Computed values

When the reaction Al-O + H2 → Al-H + H-O of one molecule with one Al-O bond in amorphous HfAl2O5 (at one 1.66 Å bond picked for a low transition state, with the attacked Al bonded to 4 O, and the leaving O to 2 Al at an angle of 139° to the bond, with the molecule beside it, before it reacts) is calculated with r2SCAN+rVV10 (remark: a learned potential made the glass; other bonds change too), the Bader charge on Al at the site of attack is 2.49 e, the leaving O Bader charge is -1.58 e, the Bader effective charge of the attacking H atom from the molecule is 0.04 e and the QTAIM charge of the transferred H atom is -0.08 e.
When the reaction Al-O + HF → Al-F + H-O of one molecule with one Al-O bond in MgAl₂O₄ (amorphous) (post-reaction, one 1.77 Å Al–O bond taken as typical, attacked Al bonded to 4 O, leaving O to 1 Al and 3 Mg angled at 104°, 115°, 128° from the bond) is calculated with r2SCAN+rVV10 (remark: a learned potential made the glass; other bonds change too; the molecule falls apart with no barrier; the attacked bond doesn't fully break), the Bader charge on Al at the site of attack is 2.49 e, the leaving O Bader charge is -1.49 e, the Bader effective charge of the F atom originating from the molecule is -0.92 e and the QTAIM charge of the transferred H atom is 0.62 e.
When the reaction Al-O + H2 → Al-H + H-O of one molecule with one Al-O bond in Zr₂Al₂O₇ (amorphous) (in the product, attacked Al[4O] on a representative 1.73 Å bond, leaving O[2Al, 1Zr] at 117° and 130° to the bond) is calculated with r2SCAN+rVV10 (remark: a learned potential made the glass; the attacked bond doesn't fully break), the Bader charge on Al at the site of attack is 2.46 e, the leaving O Bader charge is -1.47 e, the Bader effective charge of the attacking H atom from the molecule is -0.76 e and the QTAIM charge of the transferred H atom is 0.64 e.
When the reaction Al-N + HCl → Al-Cl + H-N of one molecule with one Al-N bond in amorphous Al3O3N (at one 1.87 Å bond picked for a low transition state, with the attacked Al bonded to 2 O and 2 N, and the leaving N to 4 Al at angles of 82°, 110° and 156° to the bond, in the product) is calculated with r2SCAN+rVV10 (remark: a learned potential made the glass; other bonds change too; the molecule falls apart with no barrier), the Bader charge on Al at the site of attack is 2.44 e, the leaving N Bader charge is -2.09 e, the Bader effective charge of the Cl atom originating from the molecule is -0.84 e and the QTAIM charge of the transferred H atom is 0.46 e.